First-principles data

Compound & Symmetry & Case & Functional & Remark & Result \\
\hline
monoclinic BaO8V3 & P21/m, monoclinic & - & PBE0 & - & theoretical energy of the lowest unoccupied state relative to the highest occupied state 3.578 eV; largest atomic spin magnetic moment 0.763 μB \\
pyrite-type O2Pb & - & aluminum dopant on a lead site, 1 in 16 & AM05 & - & theoretical energy of the lowest unoccupied state relative to the highest occupied state 0.000 eV \\
Zr3RuZn2 & P-3m1 & Ni substituting for Zn, 1 in 12 & HSE & - & theoretical energy of the lowest unoccupied state relative to the highest occupied state 0.000 eV \\
rock-salt SeSn & Fm-3m, cubic & hafnium dopant on a tin site, 12.5% Hf & LDA & - & theoretical energy of the lowest unoccupied state relative to the highest occupied state 0.000 eV \\
rhombohedral Bi2O6PbSn & R-3, rhombohedral & neutral tin-on-bismuth antisite defect, 40-atom cell & AM05 & - & theoretical energy of the lowest unoccupied state relative to the highest occupied state 0.000 eV \\
monoclinic MnNiO6Sc2 & P21/c, monoclinic & neutral missing oxygen atom (site 2 of 3), 40-atom cell & GGA-PBEsol & not the ground state; doubtful: the moment doesn't fit the electron count, so bands are partly filled on this k-mesh & theoretical energy of the lowest unoccupied state relative to the highest occupied state 0.000 eV \\
Cu3Au-type Pd3Sn & - & rhodium dopant on a tin site, 1 in 8 & N12-SX & - & theoretical energy of the lowest unoccupied state relative to the highest occupied state 0.000 eV \\
hexagonal MgS3Zn2 & P63mc, hexagonal & neutral magnesium self-interstitial, 36-atom cell & DSH & - & theoretical energy of the lowest unoccupied state relative to the highest occupied state 2.005 eV \\
BaAlGeF & P4/nmm & neutral Ba interstitial, 32-atom cell & r²SCAN+rVV10 & - & theoretical energy of the lowest unoccupied state relative to the highest occupied state 0.000 eV \\
rhombohedral Ba3O8V2 & R-3m, rhombohedral & platinum dopant on a vanadium site, 1 in 4 & GGA-PBEsol & - & theoretical energy of the lowest unoccupied state relative to the highest occupied state 0.385 eV \\
rhombohedral AgBi2O6Ru & R3, rhombohedral & neutral missing bismuth atom (site 2 of 2), 30-atom cell & r²SCAN & - & theoretical energy of the lowest unoccupied state relative to the highest occupied state 0.000 eV \\
trigonal Bi2S2Sb4Te7 & P3m1, trigonal & neutral missing tellurium atom (site 3 of 7), 45-atom cell & r²SCAN+D3(BJ) & - & theoretical energy of the lowest unoccupied state relative to the highest occupied state 0.070 eV \\
monoclinic Ge2Sb4SeTe7 & Pm, monoclinic & iodine dopant on a tellurium site (site 2 of 7), 1 in 14 & HSE & - & theoretical energy of the lowest unoccupied state relative to the highest occupied state 0.000 eV \\
triclinic Ge8SiSn7 & P1, triclinic & phosphorus dopant on a germanium site (site 2 of 8), 1 in 16 & GGA-PBEsol & - & theoretical energy of the lowest unoccupied state relative to the highest occupied state 0.000 eV \\
orthorhombic BiSbTe & Pnma, orthorhombic & silicon dopant on an antimony site, 1 in 8 & rev-vdW-DF2 & - & theoretical energy of the lowest unoccupied state relative to the highest occupied state 0.000 eV \\
triclinic Al2SeTe3Zn & P1, triclinic & neutral selenium-on-aluminum antisite defect (site 1 of 2), 35-atom cell & HISS & - & theoretical energy of the lowest unoccupied state relative to the highest occupied state 0.898 eV; net spin magnetic moment per cell 1 μB; largest atomic spin magnetic moment 0.198 μB \\